Calculated properties

Hg₃Cd₂Te₅ (space group No. 160), biaxial ε_∥ = -1%, (0001) plane
functional: optB88-vdW
mean atomic volume: 36.6 Å3/atom

SrBa₂NAs (space group No. 123)
functional: DFT-HSE06
mean atomic volume: 30.0 Å3/atom